Computed values

LDA run on Ag2BaGeSi [I4mm] finished: density of electronic states g(E) within roughly 0.2 eV on either side of the Fermi level = 0.358 states/eV per atom
PBEsol run on Al7P4Sb3 [R3], biaxially strained by -2% in the (11-20) plane finished: electron effective mass = 0.31 m₀
B3PW91 run on Hg2Zn2SSe3 [P-421m] finished: theoretical E_g^dir = 1.226 eV, 50th-percentile optical transition energy = 5.569 eV
HSE06 run on Y2Ti6N [P-3m1] finished: softest optical mode frequency at q = 0 (negative if unstable) = 100.4 cm^-1